Simulation summary

Crystal  System  Method  Remark  Segregation energy ΔE_seg from a bulk Ru substitutional site (negative if bound) [eV]
gallium impurity at the CSL Σ7 (21-30)[0001] symmetric tilt boundary in close-packed hexagonal ruthenium  substituting on the most compressed Ru site, one solute atom per 0.61 nm²  r2SCAN meta-GGA  this method missed its lab check  -0.77